Calculated properties

crystal & symmetry & case & method & kinetic energy distribution (KED) fraction for the P atom in the defect & greater of the fractional contributions to the mode kinetic energy from the 2 Ga neighbours 2.22 Å away from the P of the defect & mode KE fraction on one Ga at 2.22 Å from defect P (lower of 2 values) & vibration angle of the defect's P atom with respect to the c-axis [deg] \\
\hline
wurtzite GaN & P63mc & Ge on Ga's site next to P on N's site, charge +1, Cs symmetry, local vibrational mode: the 3rd highest of 3, in a phonon gap & DFT (r2SCAN) & 0.75 & 0.12 & 0.10 & 85 \\